Calculated properties

- alpha-Al2O3 (R-3c), vacancy of Al, charge -1, spin 1, about C1 symmetry, nucleus: Al with 6 O at 1.82 to 1.97 Å, 1.93 Å from the atom with the most spin: r2SCAN on HSE06 geometries quadrupole coupling constant CQ(²⁷Al) 3.05 MHz, spin density integrated over the atom's Voronoi cell -0.005 electrons
- wurtzite aluminium nitride, H_i-V_Al pair, charge 0, spin 1, about Cs symmetry, nucleus: Al with 4 N at 1.87 to 1.89 Å, 1.87 Å from the atom with the most spin, mean of 2 alike, the higher in isotropic coupling's size of 2 such: DD-PBE0 on HSE06 geometries quadrupole coupling constant CQ(²⁷Al) 2.66 MHz, spin density integrated over the atom's Voronoi cell 0.000 electrons